Computed values

- MgMn3SeTe3 [Amm2, #38], using the MgZn3SeTe3 cell parameters: HSE06 calculated band-gap energy 1.64 eV